First-principles data

We ran PBEsol on r2SCAN geometries on Os substituting for Ta at the unstable stacking fault for 1/2[1-11] slip on (110) in Ta (space group Im-3m, no. 229) (remark: not checked against measurements) and found that its segregation energy (on the site nearest the fault plane, negative if bound) is 0.342 eV and its segregation energy (on the lowest site near the fault, negative if bound) is 0.012 eV.
When an O atom (neighbours Zn at 1.87 Å (which has 3 O), Zn at 1.95 Å (4 O), Ga at 2.04 Å (3 O); 2.96 Å from the defect) at an O vacancy (charge 0; the missing O was bonded to 1 In and 2 Ga; nearest metals Ga at 1.5 Å, In at 1.9 Å, Ga at 2.7 Å, Zn at 3.2 Å and Zn at 3.3 Å) in amorphous InGaZnO4 of low density (4.75 g/cm³) is calculated with r2SCAN meta-GGA (remark: not checked against measurements; a learned potential made the glass; with the core hole its sign may differ), the initial-state O 1s binding-energy shift (relative to its element's mean in the defect-free film) is 0.26 eV and the initial-state O 1s binding-energy shift (relative to the same atom without the defect) is -0.33 eV.
We ran DD-PBE0 on HSE06 geometries on interstitial H adjacent to interstitial H in hexagonal BN (at the measured lattice, charge +1, spin 1/2, about Cs symmetry, nucleus: N with 3 B at 1.44 to 1.46 Å, 2.16 Å from the atom with the most spin, mean of 2 alike) (remark: this charge is never the stable one) and found that its isotropic ¹⁴N hyperfine coupling a is 11.4 MHz, its axial ¹⁴N hyperfine coupling b (A∥ = a + 2b) is 8.13 MHz, its quadrupole coupling eQVzz/h of ¹⁴N is 0.78 MHz and its net spin on the atom (in its Voronoi cell) is 0.147 electrons.
We ran ωB97X-D3(BJ) on a ligand-transfer intermediate in the gas-phase reaction Ni(CH2CHCH2)2 + Al(CH3)3 → Ni(CH2CHCH2)(CH3) + Al(CH2CHCH2)(CH3)2 (singlet, with both the old and the new bonds) and found that its Al-C distance (bond that the reaction forms) is 2.05 Å and its Al-C Mayer bond order (bond that the reaction forms) is 0.85.
When NaPt3B (space group P6/mmm) (r2SCAN structure) is calculated with r2SCAN + Boltzmann transport with a constant relaxation time (remark: this method missed its lab check on Hall coefficients for a constant mean free path; a component's sign depends on the scattering that is assumed), the ordinary weak-field Hall coefficient at 295 K (negative if electron-like) (field along a) is -0.679 ×10⁻¹⁰ m³/C, the ordinary weak-field Hall coefficient at 295 K (negative if electron-like) (field along c) is -0.954 ×10⁻¹⁰ m³/C and the ordinary weak-field Hall coefficient at 295 K (negative if electron-like) (averaged over directions) is -0.771 ×10⁻¹⁰ m³/C.
We ran harmonic transition-state theory on r2SCAN+rVV10//rev-vdW-DF2 on the reaction MoH2Cp2* + H* → MoHCp2* + H2* on Mo(110) precovered with 11.4 H per nm² (1.75 nm² cell) (remark: the same calculation in rev-vdW-DF2 missed its lab check on clean surfaces' barriers; an adsorbed state may be short-lived; the barrier may be far too high, as the path may not begin at the reactant's lowest pose; may be too fast, as any rise to the separated fragments isn't counted) and found that its log10 of the forward rate constant in s⁻¹ (200 °C, per site at unit coverages) is -22.4, its log10 of the forward rate constant in s⁻¹ (300 °C, per site at unit coverages) is -16.0 and its log10 of the forward rate constant in s⁻¹ (400 °C, per site at unit coverages) is -11.6.
We ran optB88-vdW//rev-vdW-DF2 on Ru(CH2CHCHCH2)* + O* → Ru(CH2CHCHCH)* + OH* on Ru(10-11) (remark: this method puts whole depositions too far uphill) and found that its reaction energy (each species adsorbed separately) is 0.36 eV.
We ran RPBE//rev-vdW-DF2 on the reaction Rh(cod)(Cp)* + O* → Rh(cyclo[CCH2CH2CHCHCH2CH2CH])(Cp)* + OH* on Rh(211) (cod: 1,5-cyclooctadiene) (remark: this method puts whole depositions too far uphill) and found that its reaction energy (each species adsorbed separately) is -1.94 eV.
When α-quartz SiO2(0001) (9.7 geminal silanols per nm²) with adsorbed TiBr4 (coverage 0.70 per nm², intact) is calculated with HSE06-D3//r2SCAN+rVV10 (remark: the same calculation in r2SCAN+rVV10 missed its lab check), the adsorption energy (negative if bound) is -0.73 eV.
When gaseous SiF2(NEt2) (name: (diethylamido)difluorosilicon) is calculated with binary-encounter-Bethe (BEB) theory on Hartree-Fock orbitals with an ωB97M-V threshold (remark: not checked against measurements), the total electron-impact ionization cross section at 50 eV is 14.6 Å², the total electron-impact ionization cross section at 70 eV is 16.1 Å², the total electron-impact ionization cross section at 100 eV is 16.1 Å², the total electron-impact ionization cross section at 200 eV is 13.4 Å², the total electron-impact ionization cross section at 500 eV is 8.11 Å² and the total electron-impact ionization cross section at 1000 eV is 4.99 Å².
When a C atom (in C4H12NSi; bonded to 3 H and C; one of 2 alike) of the adsorbed product of the step O-H* + SiH2(NEt2)2 → O-SiH2(NEt2)* + HNEt2 on (-111)-oriented monoclinic ZrO2 after surface hydroxylation (4.5 × 10¹⁴ OH/cm² in bridging sites) (coverage 0.75 per nm²) is calculated with r2SCAN ΔSCF on r2SCAN+rVV10 geometries (remark: not checked against measurements; the product may have lower forms), the core-level C 1s binding-energy shift (relative to C bonded to 3 H and C in gaseous SiH2(NEt2)2) is -0.58 eV, the initial-state part of the C 1s shift (relative to C bonded to 3 H and C in gaseous SiH2(NEt2)2) is 0.36 eV and the final-state (screening) part of the C 1s shift (relative to C bonded to 3 H and C in gaseous SiH2(NEt2)2) is -0.94 eV.
We ran RPBE//rev-vdW-DF2 on the surface reaction SiCl2I2_ads → SiCl2I_ads + I_ads on C54-type TiSi2(131) terminated by both Si and Ti atoms (axis convention a < b < c) (remark: not checked against measurements; an adsorbate has partly split) and found that its reaction energy (each species adsorbed separately) is -1.46 eV.
When an O atom (bonded to 1 In, 1 Ga and 1 Zn; to 2 In, 1 Ga and 1 Zn without the defect; 2.73 Å from the defect) at an O vacancy holding one H (charge +1; as H on metal; the missing O was bonded to 2 In and 1 Ga; nearest metals In at 2.1 Å, In at 2.4 Å, Zn at 2.6 Å, Ga at 2.7 Å and Zn at 3.1 Å) in amorphous In-Ga-Zn-O (In:Ga:Zn = 2:1:1) is calculated with r2SCAN meta-GGA (remark: such values missed their lab check; a learned potential made the glass), the quadrupole coupling C_Q of ¹⁷O is -3.84 MHz and the field-gradient asymmetry η is 0.76.
We ran scalar-relativistic MP2 on an isolated pair of neutral Ne and Cl atoms (lowest electronic state found, relative to the separate atoms) (remark: not checked against measurements) and found that its interaction energy (0.125 Å apart) is 8773.7 eV, its interaction energy (0.15 Å apart) is 6470.7 eV, its interaction energy (0.2 Å apart) is 3814.2 eV, its interaction energy (0.25 Å apart) is 2399.2 eV, its interaction energy (0.3 Å apart) is 1594.7 eV and its interaction energy (0.4 Å apart) is 819.7 eV.
When gaseous GaMe(NMe2) (name: (dimethylamido)(methyl)gallium) is calculated with ωB97M-V//ωB97X-D3(BJ) (remark: not checked against measurements), the vertical ionization energy is 7.30 eV, the adiabatic ionization energy is 6.08 eV, the vertical electron affinity is 0.80 eV, the adiabatic electron affinity is 1.29 eV and the anion vertical detachment energy is 1.61 eV.
When an O vacancy near the interface of amorphous Al2O3 on β-Ga2O3(-201) (0.8 Å into the β-Ga2O3 from interface 2, at a site bonded to 3 Ga, Fermi level at the VBM of β-Ga2O3, against O2 molecules) is calculated with HISS (remark: one site in one model; includes a wider rearrangement of the stack; not checked against measurements), the formation energy (charge +2) is -3.03 eV.
We ran CCSD(T)//ωB97X-D3(BJ) on the reaction CHF2CHF(g) + e⁻ → CHF2CF⁺(g) + H(g) + 2e⁻ (parent molecule: 1,2,2-trifluoroethyl radical) (remark: not checked against measurements) and found that its thermochemical threshold energy at 0 K is 14.12 eV.
We ran B2GP-PLYP-D3(BJ)//ωB97X-D3(BJ) on the splitting of a free SiHI molecule into neutral SiH and I fragments (remark: not checked against measurements) and found that its bond dissociation energy at 0 K is 2.98 eV.
We ran r2SCAN+rVV10 on a ferroelectric Pca2_1 Hf0.5Zr0.5O2(001) film sandwiched between W(110) electrodes under short-circuit conditions (8 cation planes thick, ordered alloy, at -1% biaxial strain, bcc W strained to fit the film, abrupt single-domain model, polarization counted from cubic fluorite) (remark: not checked against measurements) and found that its out-of-plane electric field in the film (negative if it opposes the polarization) is 1.3 MV/cm.
We ran ωB97X-D3(BJ) on gaseous AlCl2(NCO)⁺ (doublet, cation of: dichloro(isocyanato)aluminium) and found that its zero-point energy is 0.422 eV, its lowest harmonic wavenumber is 26 cm-1 and its highest harmonic wavenumber is 2006 cm-1.
We ran PBE0-D3(BJ)//ωB97X-D3(BJ) on the gas-phase dissociative electron attachment e⁻ + InCl2(NMe3) → InCl(NMe3)⁻ + Cl (remark: not checked against measurements) and found that its thermochemical threshold energy at 0 K is 2.21 eV.
When Pca2_1 HfO2:(Gd,Si) with 12.5% Gd and 6.25% Si on the cation sublattice and 3.12% charge-compensating V_O on the O sublattice (stress-free, one quasi-random Hf26Gd4Si2O62 cell) is calculated with r2SCAN meta-GGA (remark: not checked against measurements; the polar phase is strongly distorted), the mean optical permittivity is 4.43.
We ran r2SCAN meta-GGA on an In atom (bonded to 5 O; to 6 O without the defect; 2.72 Å from the defect) at interstitial H (charge +1; as a hydroxyl; nearest metals In at 2.7 Å, In at 2.7 Å, In at 2.7 Å, Ga at 3.0 Å and In at 3.3 Å) in amorphous oxide of In and Ga in the atomic ratio 1:1 (remark: such values missed their lab check, which had only other elements; a learned potential made the glass) and found that its quadrupole coupling C_Q of ¹¹⁵In is 313 MHz and its field-gradient asymmetry η is 0.59.
When the bond scission of adsorbed BCl3 that gives BCl2* and Cl* on nickel (111) is calculated with r2SCAN+rVV10//rev-vdW-DF2 (remark: not checked against measurements), the reaction energy (each species adsorbed separately) is -0.77 eV.
When gaseous Rh(hfac)(CO)2 (name: dicarbonyl(hexafluoroacetylacetonato)rhodium) is calculated with r2SCAN-D4//ωB97X-D3(BJ) (remark: not checked against measurements), the vertical ionization energy is 9.01 eV, the adiabatic ionization energy is 8.90 eV, the vertical electron affinity is 1.50 eV, the adiabatic electron affinity is 2.02 eV and the anion vertical detachment energy is 2.22 eV.
When the aqueous equilibrium [Hf(OH)2(H2O)6]²⁺ + NO3⁻ + H⁺ ⇌ [Hf(NO3)(OH)(H2O)5]²⁺ + 2 H2O (ligand, in any protonation state: nitrate) is calculated with ωB97M-V/SMD//B3LYP-D4 with 12 explicit outer waters (remark: not checked against measurements, and ωB97M-V/SMD's mean absolute error on binding constants is 1.8 log units), the log10 of the equilibrium constant at 25 °C is 3.8 and the standard Gibbs energy of reaction at 25 °C is -21.4 kJ/mol.
We ran HSE06 hybrid DFT on substitutional Cl at the O site in orthorhombic Hf0.5Zr0.5O2 between TiN(111) electrodes with an excess of 5.6 O per nm² (1.5 Å from the electrode's outer plane at interface 1, at a site bonded to 2 Hf + 3 Ti, 6.3×10¹³ per cm²) (remark: one site in one model; run without spin; only its sign was checked against measurements) and found that its shift of the electron barrier (positive if the effective work function rises) is -0.10 eV.
We ran r2SCAN + SOC + Boltzmann transport with a constant mean free path on Cu2MgLa (space group P63/mmc, no. 194) (r2SCAN structure) (remark: not checked against measurements) and found that its transverse orbital magnetoresistance Δρ/ρ (averaged over three axes, with field times mean free path at 100 T nm) is 1.8 %, its transverse orbital magnetoresistance Δρ/ρ (averaged over three axes, with field times mean free path at 1000 T nm) is 46 %, its longitudinal orbital magnetoresistance Δρ/ρ (averaged over three axes, with field times mean free path at 100 T nm) is 0.45 % and its longitudinal orbital magnetoresistance Δρ/ρ (averaged over three axes, with field times mean free path at 1000 T nm) is 9.5 %.
We ran ωB97M-V/SMD//B3LYP-D4 with no outer waters on the [Ni(C2H7O7P2)(H2O)5]⁺ cation in water (octahedral, triplet, ligand bound by 1 phosphoryl O, protonated at alcohol O and phosphoryl O ×3; ligand, in any protonation state: 1-hydroxyethane-1,1-diphosphonate) and found that its Wiberg bond order from Ni to the ligand's phosphoryl O is 0.19, its lowest Wiberg bond order from Ni to water is 0.14 and its highest Wiberg bond order from Ni to water is 0.17.
We ran r2SCAN+rVV10 on isolated Pt atom on defective free-standing ML 1T-SnS2 (one V_S, upper S sublayer) (where it lands from above, in a periodic sheet of 47 atoms) and found that its highest filled level relative to the vacuum (on the atom's side) is -7.03 eV and its lowest empty level relative to the vacuum (on the atom's side) is -4.94 eV.
When CH3NH2 adsorbed on Al/Ni-terminated NiAl(110) is calculated with optB88-vdW//rev-vdW-DF2 (remark: the same calculation in rev-vdW-DF2 missed its lab check on binding energies), the harmonic free energy of adsorption at 10 Pa (200 °C) is 0.14 eV, the harmonic free energy of adsorption at 10 Pa (300 °C) is 0.38 eV and the harmonic free energy of adsorption at 10 Pa (400 °C) is 0.62 eV.
We ran r2SCAN+rVV10 on the reaction Hf* + 4 F* + 2 CO(g) → Hf vacancy + HfF4(CO)2(g) at a top Hf atom (originally bonded to 5 F and 1 O) on a-HfO2 with 6.7 F/nm² (1.19 nm² cell) (remark: not checked against measurements; one patch of a glass that a learned potential made; the surface is metastable, as it has a lower form) and found that its overall reaction energy per atom removed is 3.66 eV.